First-principles data

When Ti substituting for Zr (Ti_Zr) in monoclinic zirconium oxide in P21/c (charge -1, spin 1/2, about C1 symmetry, nucleus: Zr with 7 O at 2.08 to 2.27 Å, 3.45 Å from the atom with the most spin) is calculated with HSE06 (remark: hardly checked against measurements for such a metal; the isotropic part lacks core polarization), the anisotropic component (A∥ − A_iso)/2 of the ⁹¹Zr hyperfine tensor is 0.18 MHz.